amorphous indium gallium zinc oxide with an atomic ratio of In:Ga:Zn = 5:1:3, In atom (with a share of the trapped electrons; neighbours O at 2.12, 2.14, 2.31 and 2.56 Å; nearest metal In at 2.83 Å; 1.66 Å from the defect) at an O vacancy holding one H (charge -1; as H on metal; the missing O was bonded to 2 In and 2 Zn; nearest metals In at 1.7 Å, In at 2.0 Å, Zn at 2.3 Å, Zn at 2.9 Å and Ga at 3.6 Å) / DFT-r2SCAN (remark: a learned potential made the glass; it may ionize in a larger cell; metals trap two of the electrons, and in HSE06 such forms are almost never as stable as charge +1) / gain ΔNs in sphere-integrated s-state occupation, referenced to the same atom in the defect-free system 0.15
Y at the coincidence interface of Cu(111) with O-terminated α-quartz SiO2(0001), one solute atom per 0.66 nm², matched at 4:1 surface cells, rotated by 0°, SiO2 strained by 2.8% and 2.8% / DFT-r2SCAN (remark: not checked against measurements; an idealized interface, with no sites tried inside the SiO2; may depend strongly on the coverage) / min E_seg vs. substitutional solute in bulk Cu (E_seg < 0: segregation favored) -5.37 eV
amorphous In-Zn oxide (In:Zn = 1:1), In atom (bonded to 6 O; 2.51 Å from the defect) at an O vacancy with one H 4.1 Å away (charge -1; as H on metal; the missing O was bonded to 2 In and 2 Zn; the metals nearest to the vacant site are Zn at 1.6 Å, In at 1.8 Å, In at 2.5 Å, In at 3.1 Å and Zn at 3.3 Å) / HSE06 on r2SCAN geometries (remark: such values missed their lab check, which had only other elements; a learned potential made the glass; metals trap two of the electrons, and in HSE06 such forms are almost never as stable as charge +1) / ¹¹⁵In NMR quadrupolar coupling parameter C_Q 126 MHz
otherwise pristine GaAs(001)-(2×4)β2, reaction AsH3(g) + CH3* → AsH2* + CH4(g) (exchange with a surface group; the molecule's H atom bonds to the surface group's C atom, and the rest of the molecule stays on the surface) at a surface Ga atom at the trench's edge, a neighbouring As bears H, 2.55 nm² cell / rev-vdW-DF2//r2SCAN+rVV10 (remark: not checked against measurements) / activation energy from the adsorbed state 1.15 eV / TS energy vs. separated reactants 0.69 eV / Ea,overall incl. desorption (largest energy increase from any state to a later one) 1.15 eV
an O vacancy near the interface of Al2SiO5 on GaN(0001), 5.0 Å into the amorphous Al2SiO5 from interface 1, the Ga face, (0001), of GaN against Al2SiO5, total charge 0, reaction: the O vacancy + H2 → 2 H on its cations / DFT-HSE06 (remark: one path at one site in one model; may include a change elsewhere in the stack; not checked against measurements) / Ea,fwd 1.80 eV / barrier height for the reverse reaction 2.41 eV / energy difference between final and initial states, E_f − Ei -0.61 eV
Ag monomer at a close-packed step on Nb(110) / transition-state theory on PBEsol (remark: the same calculation in r2SCAN+rVV10 missed its lab check on barriers) / Γ_hop per path on the terrace at 25 °C 2.8e+07 s⁻¹ / Γ_hop per path on the terrace at 100 °C 2.4e+08 s⁻¹ / Γ_hop per path on the terrace at 250 °C 2.6e+09 s⁻¹ / Γ_hop per path on the terrace at 400 °C 9.9e+09 s⁻¹
amorphous In-Ga-O with In:Ga = 1:2, Ga atom (bonded to 5 O at 1.82 to 2.12 Å), defect-free, quenched sample 4 / DFT-r2SCAN (remark: such values missed their lab check; a learned potential made the glass) / gallium-71 quadrupolar coupling C_Q 15.2 MHz / asymmetry parameter η of the electric field gradient tensor 0.02
gallium mononitride, Au_i, charge 0, spin 1/2, about C1 symmetry, nucleus: Ga with 2 N at 1.90 to 1.91 Å, 1 Au at 2.29 Å and 3 Ga at 2.50 to 2.72 Å, part of the defect and with the most spin / DD-PBE0 on HSE06 geometries / ⁶⁹Ga quadrupolar coupling constant CQ -41.6 MHz / net spin within the atom's Voronoi cell 0.374 electrons
iridium(IV) oxide in P4_2/mnm, B_i diffusion / DFT-r2SCAN (remark: not checked against measurements) / migration barrier for 3D diffusion without ZPE correction 3.00 eV / ZPE-corrected migration barrier for 3D diffusion 2.97 eV
carbon substituting for oxygen together with added hydrogen near the amorphous HfO2/amorphous InGa3Zn2O8 interface, 1.9 Å into the amorphous InGa3Zn2O8 from interface 1 / DFT-r2SCAN (remark: one site in one model; includes a wider rearrangement of the stack; the passivant doesn't stay bonded at the defect; not checked against measurements) / dissociation energy for release of a free H atom, defect charge q = +4 in both initial and final states 1.01 eV / dissociation energy for release of a free H atom, defect charge q = +2 in both initial and final states 1.07 eV
reaction Rh(C2H4)2(acac)* → Rh(C2H4)2* + acac* on Rh(111) precovered with 15.9 Zn per nm², 1.57 nm² cell, acac: acetylacetonate / r2SCAN+rVV10//rev-vdW-DF2 (remark: the same calculation in rev-vdW-DF2 missed its lab check on clean surfaces' barriers; DFT didn't follow the whole path; the slab's lower magnetic state isn't used; it binds differently on the clean surface) / TS energy shift, covered minus clean surface, gas-referenced 1.98 eV
gas-phase silylation Ni(tmeda)Cl2 + SiH2Cl2 → Ni(SiHCl2)(tmeda)Cl + HCl, tmeda: tetramethylethylenediamine / PBE0-D3(BJ)//ωB97X-D3(BJ) (ωB97X-V for some structures) (remark: not checked against measurements) / activation enthalpy at 298 K relative to the separated reactants on the triplet surface 106.7 kJ/mol
AlAs (F-43m) with Mg on 1.56% of the Al sites (3.4×10²⁰ cm⁻³), periodic array of neutral dopants, at the undoped r2SCAN lattice, no spin-orbit coupling / DFT-r2SCAN (remark: not checked against measurements) / Fermi level depth below the valence band maximum (undoped host, rigid-band approximation, same hole concentration) 0.090 eV / electronic density of states at EF from the undoped band structure, held rigid with the same number of valence band holes 5.6e+21 per eV per cm³
a-InGaZnO4, O atom (bonded to 1 In, 2 Ga and 1 Zn; 3.01 Å from the defect) at an O vacancy with one H 2.7 Å away (charge -1; as H on metal; the missing O was bonded to 1 In and 3 Zn; the metals nearest to the vacant site are In at 1.4 Å, Zn at 2.2 Å, Zn at 2.4 Å, Zn at 3.0 Å and In at 3.2 Å) / LAK on r2SCAN geometries (remark: such values missed their lab check; a learned potential made the glass; metals trap two of the electrons, and in HSE06 such forms are almost never as stable as charge +1; includes a lasting rearrangement of the glass) / ¹⁷O C_Q -1.38 MHz
MoOCl* → MoO* + Cl* on the Mo/Si-terminated (110) surface of tetragonal MoSi2 / harmonic transition-state theory on rev-vdW-DF2 (remark: this method missed its lab check on barriers) / log10 of the forward rate constant in s⁻¹ at 200 °C -6.9 / log10 of the forward rate constant in s⁻¹ at 300 °C -3.4 / log10 of the forward rate constant in s⁻¹ at 400 °C -1.0 / lg(k_rev/s⁻¹) at 300 °C, site-normalised, unit coverages 7.2
elemental ruthenium in P6_3/mmc, B_i-H_i defect pair, 96-site supercell, 2.72 Å apart, sharing 2 host neighbours, B beside 6 Ru, H beside 6 Ru / RPBE on rescaled r2SCAN geometries (remark: not checked against measurements) / binding energy (positive for attraction) -0.020 eV